Computed values

Compound  Symmetry  System  Functional  Result
KSeO<sub>4</sub>  P-1  -  r²SCAN  m<sub>e</sub>* 1.62 m_0
Pb<sub>3</sub>Hg<sub>2</sub>S<sub>4</sub>Se  I-4m2  -  TASK  calculated minimum vertical band gap 1.798 eV
magnesium metatitanate  R32  R32 ordered phase, 75% dissimilar pairs  r²SCAN  total energy with respect to the R-3 configuration with 25% unlike-atom pairs 53.14 meV per atom
HgSnPb<sub>2</sub>Se<sub>4</sub>  P2/m  -  HSE06  density of states N(E) averaged over approximately E<sub>F</sub> ± 0.2 eV 0.047 states/eV per atom
HfMnGaC  P-6m2  no spin  LDA  density of states N(E) averaged over approximately E<sub>F</sub> ± 0.2 eV 0.881 states/eV per atom; energy relative to the FM-initialized state 38.15 meV per Mn atom
ZnPb<sub>3</sub>S<sub>3</sub>Se  R3m  -  r²SCAN  formation energy -0.60 eV/atom
Nb<sub>2</sub>GeAs<sub>3</sub>  P-4m2  -  PET-MAD-S 1.6 (machine-learned potential)  volume 17.4 Å³ per atom
RhNb<sub>3</sub>  Cmcm  -  r²SCAN  density ρ 9.449 g/cm3; nearest-neighbor distance averaged over all atoms 2.777 Å; cell parameter a 6.451 Å; b 9.157 Å; c-axis length 4.541 Å; mean Nb-site bond distance (CN = 14) 2.979 Å